Calculated properties

formula; symmetry; system; theory; remark; result
amorphous Ga-Zn-O with Ga:Zn = 1:5; -; "Zn atom (bonded to 3 O and 1 H; to 4 O without the defect; 1.90 Å from the defect) at an O vacancy holding one H (charge +1; as H on metal; the missing O was bonded to 1 Ga and 3 Zn; nearest metals Zn at 1.7 Å, Zn at 2.1 Å, Zn at 2.2 Å, Ga at 3.0 Å and Zn at 3.4 Å)"; DFT (r2SCAN); "not checked against measurements; a learned potential made the glass; without the cell's charged background, about 0.2 eV higher per unit of positive charge; with the core hole its sign may differ"; "initial-state ΔBE(Zn 1s) vs. the Zn mean in the defect-free film 0.46 eV; initial-state chemical shift of the Zn 1s XPS binding energy from the same atom's defect-free value 0.69 eV"
cubic C; Fd3̄m; pair made of H at an interstitial site and a substitutional As impurity, net spin 0 μB at charge +2 and 1 μB at charge +1; HISS + one-dimensional multiphonon theory with HSE06 coupling; "the pair isn't bound at some charges; from an extrapolated curve; other routes probably dominate; such values missed their lab check badly, and real capture can be far faster"; direct nonradiative multiphonon electron capture cross section at T = 300 K, initial charge state +2 6.8e-19 cm²
zinc-blende GaAs; F4̄3m; pair made of a vacancy on the As sublattice and N replacing As, charge +3, atom: N with 4 Ga at 1.97 to 2.12 Å, part of the defect; PBEsol ΔSCF on r²SCAN geometries; "such values missed their lab check; one k-point can split like atoms by about 0.3 eV"; N 1s binding energy minus that of nitrogen substituting for arsenic in charge state 0 0.70 eV
a Si vacancy near the interface of amorphous SiO2 on amorphous InGaZnO4; -; 1.8 Å into the amorphous SiO2 from interface 1; DFT (r2SCAN); "one site in one model; a metastable level in HSE06; includes a wider rearrangement of the stack; the same calculation in HSE06 missed its lab check"; Fermi level above the amorphous InGaZnO₄ VBM at which charge states 0 and -1 have equal formation energy 1.29 eV
α-Al₂O₃ (0001) (hydroxylated, bridging OH: 15.3 nm⁻²); -; "C atom (in C4H10AlO4; bonded to H, O and 2 C) of the adsorbed product of the step O-AlMe(OiPr)* + O3 → O-Al(OiPr)(OOOMe)* (earlier: AlMe2(OiPr) monomer binds at O-H and loses Me as CH4), coverage 0.73 per nm²"; r²SCAN on r²SCAN+rVV10 geometries; the product may have lower forms; "atoms-in-molecules (AIM) charge on C in the ground state 0.59 e; final-state partial charge on C from Bader analysis, including the charge of the core hole -0.51 e; Bader electrons gained by the adsorbate upon core-hole creation (overestimates the charge transfer) 0.09"
ZrSiO4; I41/amd; vacancy of Si, net spin 1 μB at charge -1 and 0 μB at charge -2, in a metastable form at charge -1; HISS; "one charge is never the lowest (negative U); from an extrapolated curve; such barriers missed their lab check, and real ones can be far lower"; ΔEb for hole capture, q = -2 (classical, from potential energy curves along the configuration coordinate) 0.71 eV
aqueous dissociation ([Zr(C₄H₄O₆)(H₂O)₆]^2+ = [Zr(C₄H₄O₆)(OH)(H₂O)₄]^+ + H₂O + H^+); -; ligand, in any protonation state: L-tartrate; r²SCAN-D4/SMD//B3LYP-D4 with 12 explicit outer waters; "the same calculation in ωB97M-V/SMD missed its lab check; the method's mean absolute error on like measurements is 2.6 log units"; dissociation constant (pKa, 25 °C) 3.3
In-Ga-Zn oxide (amorphous, 4:2:3 metal atomic ratio); -; "In atom (neighbours O at 2.11, 2.13, 2.14, 2.15 and 2.18 Å; nearest metal Zn at 3.11 Å; 7.48 Å from the defect) at an O vacancy holding one H (charge 0; as H on metal; the missing O was bonded to 2 In and 1 Zn; nearest metals Zn at 1.8 Å, In at 1.8 Å, In at 3.3 Å, Ga at 3.5 Å and In at 3.5 Å)"; HSE06 on r²SCAN geometries; "a learned potential made the glass; it may ionize in a larger cell; this form is never the stable one in HSE06"; "s-projected atomic spin population (PAW sphere) 0.003 electrons; spin-up minus spin-down p occupancy of the atom's PAW sphere 0.002 electrons; on-site d spin population (PAW sphere) 0.000 electrons"
amorphous SiO₂ capped with amorphous Al₂O₃; -; "Si atom (bonded to 4 O at 1.61 to 1.66 Å; bonded to the added O; 1.7 Å into the amorphous SiO2 from the interface) at interstitial O (charge -2; 0.4 Å into the amorphous SiO2 from the interface) in a stack"; hybrid DFT (HSE06); "one small model of the interface; includes a wider rearrangement of the stack; atoms move off their sites; a lower structure may be missing"; IAO partial charge on Si in the ground state 1.82 e
4H-SiC; P63mc; Al on Si's site next to P on Si's site, in its lowest form at each charge; DFT (r2SCAN); not checked against measurements; "lowest principal value of the force dipole tensor at defect charge q = 0 (positive when it dilates the crystal) 0.5 eV; P2 (q = 0), elastic dipole tensor eigenvalue with P1 ≤ P2 ≤ P3 (positive for expansion) 1.1 eV; largest principal value of the elastic dipole tensor in charge state 0 (positive for lattice expansion) 2.3 eV"
additional palladium atom in the amorphous W₆₄B₂₀N₁₆ matrix; -; relaxed from the largest voids, mean over sites; DFT (r2SCAN); a learned potential made the glass; "Bader partial charge of palladium at the transition state of the lowest-activation-energy hop -0.46 e; atomic volume of Pd from Bader analysis, saddle point of the easiest hop 15.6 Å^3; local magnetic moment of Pd at the transition state of the lowest-barrier jump 0 μ_B; d_min(Pd–X), X = any atom, at the lowest-energy-barrier saddle point 2.11 Å"
Cu occupying Si sites at the coincidence-lattice interface of tetragonal MoSi₂(110) against Ta-terminated TaN(0001) (WC structure); -; one solute atom per 0.71 nm², matched at 4:9 surface cells, rotated by 0.1°, TaN strained by 2.8% and 2.5%; DFT (PBEsol); "not checked against measurements; an idealized interface, with no sites tried inside the TaN"; energy of the solute at its most stable segregation site minus that on a substitutional site in bulk MoSi₂ -1.01 eV
CoH(PF₃)₄/Si₂Cl₆/H₂ thermal ALD of CoSi₂ (dosed in that order) on Co/Si-terminated CoSi₂(110); -; doses: 10 Pa for 2 s then 100 Pa for 10 s then 100 Pa for 10 s, with 5 s purges; a mean-field microkinetic model on rev-vdW-DF2 (worse than guessing on published processes); "this model missed its lab check; growth from the precursor alone may be false; some by-products' volatility is assumed; no growth of CoSi2; that may be false, as this functional puts deposition too far uphill; not yet steady"; "net Co deposition per ALD cycle at 300 °C 0.010 atoms/nm²; net Si deposition per ALD cycle at 300 °C 0.021 atoms/nm²; net Co deposition per ALD cycle at 400 °C 0.015 atoms/nm²; net Si deposition per ALD cycle at 400 °C 0.030 atoms/nm²"
CH₃OH coadsorbed with acac on Rh(211) (acac preadsorbed at 1.7 nm⁻²); -; 1.78 nm² cell, acac: acetylacetonate; RPBE//rev-vdW-DF2; "the same calculation in rev-vdW-DF2 missed its lab check on clean surfaces; the clean surface's cell may differ in width"; coverage-induced change in adsorption energy from the clean surface (positive if weaker) -0.16 eV
amorphous In-Ga-O with In:Ga = 3:1; -; "O atom (bonded to 3 In; 2.05 Å from the defect) at an O vacancy holding two H (charge +2; as one H on metal and a hydroxyl; the missing O was bonded to 2 In and 2 Ga; nearest metals Ga at 1.8 Å, In at 2.4 Å, Ga at 2.4 Å, In at 2.4 Å and Ga at 3.4 Å)"; DFT (r2SCAN); "not checked against measurements; a learned potential made the glass; without the cell's charged background, about 0.2 eV higher per unit of positive charge; with the core hole its sign may differ"; "initial-state ΔBE(O 1s) vs. the O mean in the defect-free film -0.05 eV; initial-state chemical shift of the O 1s XPS binding energy from the same atom's defect-free value 0.40 eV"
zinc-blende GaP; F-43m; S on P's site next to a vacancy of Ga, in its lowest form at each charge; DD-r²SCAN; "the spin is unsure; not checked against measurements"; "lowest principal value of the force dipole tensor at defect charge q = 0 (positive when it dilates the crystal) -7.0 eV; P2 (q = 0), elastic dipole tensor eigenvalue with P1 ≤ P2 ≤ P3 (positive for expansion) -7.0 eV; largest principal value of the elastic dipole tensor in charge state 0 (positive for lattice expansion) 1.1 eV"
alpha-quartz SiO2; P3221; P on Si's site next to S on O's site, charge 0, spin 1/2, about C1 symmetry, nucleus: S with 1 Si at 2.06 Å and 1 P at 2.23 Å, part of the defect, 2.23 Å from the atom with the most spin; hybrid DFT (HSE06); this charge is never the stable one; "³³S NQCC 24.5 MHz; asymmetry parameter of the electric-field-gradient (EFG) tensor 0.37; Voronoi spin population of the atom 0.348 electrons; s-projected spin magnetization within the atom's PAW sphere 0.012 electrons; site-projected net spin of p character (PAW sphere) 0.226 electrons; integrated d spin density inside the atomic PAW sphere 0.004 electrons"
tetragonal SrTiO₃; -; pair made of Na replacing Sr and Na replacing Sr, charge -1, spin 1/2, about C1 symmetry, nucleus: O with 2 Ti at 1.89 to 2.08 Å and 2 Sr at 2.63 to 2.73 Å, 2.65 Å from the atom with the most spin, mean of 2 alike; PBEsol on HSE06 geometries; "this charge is never the stable one; some of the distortion may be the host's own"; "isotropic ¹⁷O HFCC -5.54 MHz; axial component of the ¹⁷O hyperfine tensor, (A∥ − A_iso)/2 -14.2 MHz; ¹⁷O quadrupole coupling constant -1.57 MHz; Voronoi spin population of the atom 0.092 electrons"
amorphous In-Ga-O with In:Ga = 1:5; -; In atom (bonded to 6 O at 2.11 to 2.23 Å), defect-free, quenched sample 3; r²SCAN with semicore states; "such values missed their lab check, which had only other elements; a learned potential made the glass"; ¹¹⁵In NMR quadrupolar coupling parameter C_Q -79 MHz
reaction Ru(C6H6)(chd)* → Ru(C6H6)* + chd* on Ru(10-15) precovered with 1.2 chd per nm²; -; 1.69 nm² cell, chd: 1,3-cyclohexadiene; r²SCAN+rVV10//rev-vdW-DF2; "the same calculation in rev-vdW-DF2 missed its lab check on clean surfaces' barriers; an adsorbate's ring lies on the surface, and has nearly left its metal; DFT didn't follow the whole path"; transition-state energy relative to the adsorbed reactant 0.14 eV
short-circuited W(110)/HfO₂(001)/W(110) capacitor with a polar Pca2_1 film; -; 8 cation planes thick, bcc W strained to fit the film, abrupt single-domain model, polarization counted from cubic fluorite, with 1/2 O added and 1/2 H added for each outermost cation at its top interface, polarized toward the top interface; TASK on r²SCAN+rVV10 geometries; not checked against measurements; internal electric field along the film normal (positive along the polarization) 1.6 MV/cm
cassiterite (SnO₂); -; Zn replacing Sn, charge +1, spin 3/2, about Cs symmetry, nucleus: Sn with 6 O at 2.02 to 2.18 Å, 3.7 Å from the atom with the most spin, mean of 2 alike; DD-PBE0 on HSE06 geometries; a lower, rearranged state exists; Voronoi spin population of the atom -0.007 electrons
clean Ge(111)-(2×2) with adatoms; -; "reaction In(CH3)3(g) → In(CH3)2* + CH3* (dissociative adsorption; In(CH3)2 goes to the Ge rest atom and CH3 to the Ge adatom) at an adatom and the nearest rest atom (bare Ge and bare Ge), 1.66 nm² cell"; transition-state theory on r²SCAN+rVV10; this method missed its lab check on barriers; "log₁₀ of the first-order rate constant for reaction from the adsorbed state, in s⁻¹, at 300 °C 11.2; log₁₀ of the first-order rate constant for reaction from the adsorbed state, in s⁻¹, at 400 °C 11.4; log₁₀ of the first-order rate constant for reaction from the adsorbed state, in s⁻¹, at 500 °C 11.5"
abstraction reaction Ga(C₂H₅)₃ + F → Ga(CH₃CH)(C₂H₅)₂ + HF in the gas phase; -; -; transition-state theory with Eckart tunneling on ωB97M-V//ωB97X-D3(BJ); "in ωB97M-V at 300 °C it's limited by collisions, so only an upper bound; overstated, as the saddle lies below the reactants; the pair may be trapped as a complex"; "log10(k∞/cm³ molecule⁻¹ s⁻¹) at 100 °C -9.3; log10(k∞/cm³ molecule⁻¹ s⁻¹) at 200 °C -9.2; log10(k∞/cm³ molecule⁻¹ s⁻¹) at 300 °C -9.2; log10(k∞/cm³ molecule⁻¹ s⁻¹) at 400 °C -9.1"